First-principles data

r²SCAN+rVV10 run on adsorbate-free monoclinic WO₃(001), reaction AlMe3 → AlMe2* + Me* (dissociative adsorption), 1.08 nm² surface cell (remark: this method missed its lab check on barriers) finished: apparent activation energy (TS relative to the separated reactants) = -0.65 eV, reverse barrier from an intermediate = 0.44 eV
r²SCAN on r²SCAN+rVV10 geometries run on amorphous HfSiO4, reaction Si-O + HCl → Si-Cl + H-O of one molecule with one Si-O bond, at one 1.62 Å bond picked as typical, with the attacked Si bonded to 4 O, and the leaving O to 2 Si at an angle of 138° to the bond (remark: barely checked against measurements; a learned potential made the glass; other bonds change too; probably about 0.2 eV too low, to judge by coupled cluster on molecules; the search is unsure in glasses with a metal; the attacked bond doesn't fully break) finished: relative TS energy ΔETS (w.r.t. the gas-phase reactant and guest-free glass) = 2.11 eV
rev-vdW-DF2//r²SCAN+rVV10 run on fluorinated (111)-oriented slab of bixbyite In₂O₃ with 3.4 × 10¹⁴ fluorine atoms per cm², ligand transfer F* + GaCl3 → Cl* + GaFCl2, which hands Cl to a top In atom (originally bonded to 3 O and 3 F), 1.78 nm² surface cell (remark: r2SCAN+rVV10 missed its lab check on barriers; a higher saddle may lie on the way) finished: energy of the transition state relative to the isolated reactants = -0.39 eV, reverse activation barrier relative to the adsorbed products = 1.45 eV
r²SCAN+rVV10 run on Si₂N₂O with an amorphous structure, reaction Si-N + H2S → Si-SH + H-N of one molecule with one Si-N bond, one representative bond, length 1.75 Å, reacting Si center with 1 O and 3 N neighbors, departing N with 3 Si at 87° and 134° relative to the bond (remark: barely checked against measurements; a learned potential made the glass; probably about 0.2 eV too low, to judge by coupled cluster on molecules; the attacked bond doesn't fully break) finished: relative TS energy ΔETS (w.r.t. the gas-phase reactant and guest-free glass) = 3.75 eV, barrier to reaction from the molecule's energetically most favourable state beside the bond = 3.71 eV
r²SCAN+rVV10 run on InGaZnO₄ with an amorphous structure, reaction Zn-O + NH3 → Zn-NH2 + H-O of one molecule with one Zn-O bond, at one 1.95 Å bond picked for a low transition state and for a low product, with the attacked Zn bonded to 4 O, and the leaving O to 2 Zn, 1 Ga and 1 In at angles of 90°, 104° and 157° to the bond (remark: barely checked against measurements; a learned potential made the glass; other bonds change too; probably about 0.2 eV too low, to judge by coupled cluster on molecules; the search is unsure in glasses with a metal; the attacked bond doesn't fully break; a higher saddle may lie on the way) finished: relative TS energy ΔETS (w.r.t. the gas-phase reactant and guest-free glass) = -0.03 eV
PBE0-D3(BJ) on r²SCAN+rVV10 geometries run on GeSe with an amorphous structure, reaction Ge-Ge + NH3 → Ge-NH2 + H-Ge of one molecule with one Ge-Ge bond, at one 2.5 Å bond picked for a low transition state and for a low product, with the attacked Ge bonded to 3 Se and 1 Ge, and the leaving Ge to 4 Ge at angles of 82°, 107° and 112° to the bond (remark: barely checked against measurements; a learned potential made the glass; probably about 0.2 eV too low, to judge by coupled cluster on molecules) finished: relative TS energy ΔETS (w.r.t. the gas-phase reactant and guest-free glass) = 1.05 eV, barrier to reaction from the molecule's energetically most favourable state beside the bond = 1.13 eV
rev-vdW-DF2 on r²SCAN+rVV10 geometries run on amorphous GeSe2, reaction Se-Se + CH3OH → Se-OCH3 + H-Se of one molecule with one Se-Se bond, at one 2.35 Å bond picked as typical, with the attacked Se bonded to 1 Se and 1 Ge, and the leaving Se to 1 Se and 1 Ge at an angle of 97° to the bond (remark: barely checked against measurements; a learned potential made the glass; probably about 0.2 eV too low, to judge by coupled cluster on molecules; includes a lasting rearrangement of the glass) finished: relative TS energy ΔETS (w.r.t. the gas-phase reactant and guest-free glass) = 1.92 eV
ωB97M-V//r²SCAN+rVV10 run on (100)-oriented β-ZrF₄ surface, ligand transfer F* + AlCl(CH3)2 → CH3* + AlFCl(CH3), which hands CH3 to a top Zr atom (originally bonded to 6 F; already with 2 CH3 in place of as many F), 1.54 nm² surface cell (remark: r2SCAN+rVV10 missed its lab check on barriers; a higher saddle may lie on the way; a lower path may exist; the barrier may be largely the molecule's release from another site; the saddle may be that of another motion) finished: energy of the transition state relative to the isolated reactants = 0.68 eV
rev-vdW-DF2//r²SCAN+rVV10 run on SnF4(001), ligand transfer F* + Ga(CH3)3 → CH3* + GaF(CH3)2, which hands CH3 to a top Sn atom (originally bonded to 6 F), 1.65 nm² cell (remark: r2SCAN+rVV10 missed its lab check on barriers) finished: energy of the transition state relative to the isolated reactants = 0.08 eV, reverse activation barrier relative to the adsorbed products = 2.35 eV
r²SCAN on r²SCAN+rVV10 geometries run on B- and P-doped silica glass with B:P:Si = 3:2:14 (simulated as Si₂₈B₆P₄O₇₅), reaction Si-O + HCl → Si-Cl + H-O of one molecule with one Si-O bond, attack at Si 4-fold coordinated by O, leaving O linked to 1 B and 1 Si with a 140° bond angle, one 1.6 Å bond chosen for low product energy (remark: barely checked against measurements; the glass is a bond-switching model; probably about 0.2 eV too low, to judge by coupled cluster on molecules) finished: relative TS energy ΔETS (w.r.t. the gas-phase reactant and guest-free glass) = 1.78 eV, barrier to reaction from the molecule's energetically most favourable state beside the bond = 1.92 eV
r²SCAN+rVV10 run on densified SiO₂ glass, reaction Si-O + HCl → Si-Cl + H-O of one molecule with one Si-O bond, representative scissile bond of 1.62 Å, attacked Si center 4-fold coordinated by O, departing O 2-fold by Si with a bond angle of 137° (remark: barely checked against measurements; the glass is a bond-switching model; probably about 0.2 eV too low, to judge by coupled cluster on molecules; the highest of 2 saddles) finished: relative TS energy ΔETS (w.r.t. the gas-phase reactant and guest-free glass) = 2.58 eV, barrier to reaction from the molecule's energetically most favourable state beside the bond = 1.26 eV
rev-vdW-DF2 on r²SCAN+rVV10 geometries run on amorphous silicon nitride with excess silicon and 13 at.% incorporated H (SiN:H, simulated as Si₅₂N₅₆H₁₆), reaction Si-N + HBr → Si-Br + H-N of one molecule with one Si-N bond, min. found across such bonds (remark: barely checked against measurements; the glass is a bond-switching model; probably about 0.2 eV too low, to judge by coupled cluster on molecules; the molecule may have easier ways to react; the attacked bond doesn't fully break) finished: relative TS energy ΔETS (w.r.t. the gas-phase reactant and guest-free glass) = -0.28 eV
rev-vdW-DF2//r²SCAN+rVV10 run on hydroxylated bixbyite Y2O3(111), with 3.1 bridging OH per nm², reaction O-H* + Y(EtCp)3 → O-Y(EtCp)2* + EtCpH (first ligand exchange), 1.94 nm² cell (remark: r2SCAN+rVV10 missed its lab check on barriers) finished: apparent activation energy (TS relative to the separated reactants) = -0.65 eV, Ea,rev (from adsorbed products) = 0.59 eV
rev-vdW-DF2 on r²SCAN+rVV10 geometries run on Hf₂Si₂O₅N₂ with an amorphous structure, reaction Si-O + NH3 → Si-NH2 + H-O of one molecule with one Si-O bond, Si–O scission at a site chosen as representative, 1.59 Å bond, target Si bound to 4 O, leaving-group O shared by 1 Si and 1 Hf with a bridging angle of 129° (remark: barely checked against measurements; a learned potential made the glass; probably about 0.2 eV too low, to judge by coupled cluster on molecules; the search is unsure in glasses with a metal; the highest of 2 saddles; a higher saddle may lie on the way) finished: relative TS energy ΔETS (w.r.t. the gas-phase reactant and guest-free glass) = 3.03 eV